First-principles data

compound; symmetry; case; functional; remark; result
Pd₂InGa intermetallic; P6₃/mmc; (112̄0)-oriented surface, slab thickness = 8.3 Å; r²SCAN; -; surface energy 1.23 J/m²
AgHg₂AlS₄ (silver mercury aluminum sulfide); I4̄2m; -; LDA; -; mean electron mass 0.07 electron masses
Cu₃Sn intermetallic; -; (001)-oriented film, with a thickness of about 10 Å; PBEsol; -; density of states within about 0.2 eV of the Fermi level 0.383 states/eV per atom
Hf₃TiC₄ (hafnium titanium carbide); Cmce; -; PBEsol; -; "density of states within about 0.4 eV of the Fermi level 0.249 states/eV per atom; energy of mixing from TiC and HfC in the P63/mmc structure 32.78 meV/atom"
Hg3InGa2Te3I3; P31m; -; rVV10; -; "hole mass (harmonic mean over directions) 0.280 m_e; shear modulus (Hill average) 11.20 GPa; Young's modulus (Hill average) 29.00 GPa; highest zone-centre vibration of the computed cell 221.6 cm⁻¹; energy of mixing from HgGaTeI and HgInTeI in the P3m1 structure 0.553 meV/atom; Poisson's ratio (Hill average) 0.295"
ScCuIn intermetallic; P6₃/mmc; neutral point defect Scᵢ, 36 atoms/cell; r²SCAN; -; largest shift of a host atom 1.036 Å
Mg₂STe; R3m; (112̄0)-oriented surface, slab thickness = 10.6 Å; HSE06; -; ionization potential 6.06 eV
MgCdZnTe₃ (magnesium cadmium zinc telluride); Imm2; (010)-oriented surface, slab thickness = 6.7 Å; r²SCAN; -; surface energy 0.34 J/m²
corundum-type Ti₂O₃; -; (112̄0)-oriented surface, slab thickness = 10.1 Å; PET-MAD-S 1.6 (machine-learned potential); -; surface energy 1.55 J/m²
Cs2AgCuBr6; I4/mmm; (100) surface, 3.7 Å film; SOGGA; doubtful: it includes the strain energy of another functional's geometry; surface energy 0.16 J/m²
Sb₂SnSe₅; P1; -; LDA; doubtful: it includes the strain energy of another functional's geometry; energy of formation -0.11 eV per atom
Sr₂AuGe₃ (strontium gold germanide); Fmmm; neutral point defect V_Sr (next to 4 Au and 8 Ge), 24 atoms per supercell, pure elements as reference; r2SCAN+SOC; doubtful: it includes the strain energy of another functional's geometry; defect formation energy 3.39 eV
RbMgBi intermetallic; P4/nmm; neutral point defect V_Mg, 24 atoms/cell; DD-PBE0; -; "calculated widest gap near the Fermi level 0.387 eV; calculated gap between filled and empty levels 0.000 eV"
Y₃Ni₂AuIn₃ intermetallic; P6̄2m; (101̄0)-oriented surface, slab thickness = 13.0 Å; r²SCAN; -; work function 3.45 eV
Pb₂CdS₃ (lead cadmium sulfide); Imm2; (100)-oriented surface, slab thickness = 6.3 Å; PBEsol; -; work function 4.33 eV
Sc₃C₂Sb; P6₃/mmc; neutral point defect V_C, 36 atoms/cell; HISS; -; density of states within about 0.4 eV of the Fermi level 0.234 states/eV per atom
In2HfSiO7; Cm; (010) surface, 4.4 Å film; HISS; -; electron affinity 3.34 eV
Ag₂WSe₄ (silver tungsten selenide); -; vanadium substituting for W in a sheet, substitution level 1/4; BEEF-vdW; doubtful; "net spin moment of the cell 0.500 μB; largest spin moment on one atom 0.058 μB"
SrMgZn2Ge2; P-3m1; neutral Mg-on-Ge antisite, 24-atom cell; SOGGA; -; density of states within about 0.4 eV of the Fermi level 0.272 states/eV per atom
Mg₂La₃Al₇ intermetallic; R3̄m; point defect In_Al (7-fold site), substitution level 1/28; SevenNet-l3i5 (machine-learned potential); -; substitution energy 0.05 eV
Sc₃RuGa₂Al₃ intermetallic; P6̄2m; -; PBEsol+DMFT; -; "largest lasting moment of a d shell in the paramagnet 0.051 μB; largest instantaneous moment of a d shell 1.421 μB; mass enhancement of the quasiparticles 1.029"
GdCrO₃ (gadolinium chromium oxide); Pnma; (100)-oriented surface, slab thickness = 11.0 Å; rigid-ion Morse (force field); not the ground state; surface energy 1.93 J/m²
CaBiO₂I; Cmcm; (110)-oriented surface, slab thickness = 5.2 Å; PBEsol; -; ionization potential 5.24 eV
Ca₂NiC₂ (calcium nickel carbide); P3̄m1; (010)-oriented surface, slab thickness = 6.6 Å; PBEsol; -; surface energy 0.76 J/m²